Calculations on the strontium platinum oxide Sr3PtO4 in I4/mmm, #139 with r2SCAN yield a mean electron effective mass of 0.77 electron masses.
With SCAN+rVV10, we obtain for Sn3As2P in C2/m (remark: doubtful: the gap is so narrow that the bands may be inverted) a mean electron effective mass of 0.08 electron masses.
Calculations on the cesium lithium platinum fluoride CsLiPtF6 in P312, #149 with SCAN (remark: doubtful) yield a mean electron effective mass of 4.80 electron masses.
With PBEsol, we obtain for the yttrium gallium aluminum nitride YGa4AlN6 in P3m1, #156 a mean electron effective mass of 0.21 electron masses.
Calculations on PbGe3Si2N8 in R-3m with PBEsol yield a mean electron effective mass of 0.29 electron masses.
With r²SCAN+D3(BJ), we obtain for ZrTiHfS6 in Cm (remark: doubtful) a mean electron effective mass of 0.78 electron masses.
With PBEsol, we obtain for Cd2SiGePAs3 in P1, #1 a mean electron effective mass of 0.04 electron masses.
With r2SCAN, we obtain for Pb2Sb2STe4 in R3m, #160 a mean electron effective mass of 0.44 electron masses.
With HSE06, we obtain for KRbLaYS4 in P2/m, #10 (remark: doubtful) a mean electron effective mass of 0.58 electron masses.
With PBEsol, we obtain for the strontium palladium chloride SrPdCl6 in R-3, #148 a mean electron effective mass of 2.10 electron masses.
With r2SCAN, we obtain for Sr3Sc2O5Se in P4/mmm, #123 (remark: doubtful) a mean electron effective mass of 0.54 electron masses.
Calculations on the calcium molybdenum oxide Ca2MoO5 in C2, #5 with HSEsol yield a mean electron effective mass of 2.87 electron masses.
Calculations on ZrPt2S4Se2 in Cm, #8 with r²SCAN+rVV10 (remark: doubtful: the cells may differ in a second way, such as a distortion that only some of them made, so their differences needn't come from the stated change) yield a mean electron effective mass of 0.75 electron masses.
Calculations on RbAlAsH in P3m1, #156 with PBEsol yield a mean electron effective mass of 0.17 electron masses.
Calculations on Zn3Ga3Sb2AsS3 in Cm, #8 with r²SCAN+D3(BJ)-ATM yield a mean electron effective mass of 0.16 electron masses.
Calculations on the tin aluminum tantalum oxide Sn2AlTaO6 in R-3, #148 with HSE06 yield a mean electron effective mass of 0.30 electron masses.
Calculations on InAl3AsPSb2 in Cm, #8 with PBEsol yield a mean electron effective mass of 0.17 electron masses.
With TASK, we obtain for the copper titanium telluride Cu4TiTe4 in I-42m, #121 a mean electron effective mass of 0.78 electron masses.
Calculations on the magnesium zinc oxide Mg5Zn2O7 in I4/mmm, #139 with r2SCAN yield a mean electron effective mass of 0.34 electron masses.
Calculations on the rubidium cesium gallium fluoride RbCsGaF5 in Pmmm, #47 with r²SCAN+D4 yield a mean electron effective mass of 0.56 electron masses.
Calculations on the zinc aluminum hafnium nitride ZnAl2HfN4 in I-42m, #121 with PBEsol yield a mean electron effective mass of 0.49 electron masses.
With r2SCAN, we obtain for the silver zinc aluminum oxide AgZn2AlO4 in I-42m, #121 a mean electron effective mass of 0.27 electron masses.
Calculations on HfSn2GeO8 in C2/m, #12 with PBEsol yield a mean electron effective mass of 0.28 electron masses.
With PBEsol, we obtain for WMoO6 in R3m a mean electron effective mass of 0.78 electron masses.
With r2SCAN, we obtain for KRbLi2Cd2O4 in Cm a mean electron effective mass of 0.33 electron masses.
Calculations on Al2STe2 in Imm2, #44 with PBEsol yield a mean electron effective mass of 0.38 electron masses.
Calculations on Sn2TeSe5S in Cm with r²SCAN+D3(BJ) yield a mean electron effective mass of 0.43 electron masses.
Calculations on the magnesium lead selenide MgPb2Se3 in P-3m1, #164 ((0001)-plane biaxial strain: +2.4%) with LDA (remark: doubtful: the gap is so narrow that the bands may be inverted) yield a mean electron effective mass of 0.11 electron masses.
Calculations on Sb2O2S in Pnnm, #58 with OFR2 yield a mean electron effective mass of 0.22 electron masses.
With r2SCAN, we obtain for Rb2NbSeBr5 in I4mm, #107 (remark: doubtful) a mean electron effective mass of 1.47 electron masses.
Calculations on the barium lanthanum sulfide Ba3La4S9 in R3, #146 with r2SCAN yield a mean electron effective mass of 1.35 electron masses.
Calculations on Y2Na2S2TeSe in Amm2 with HSE06 yield a mean electron effective mass of 0.40 electron masses.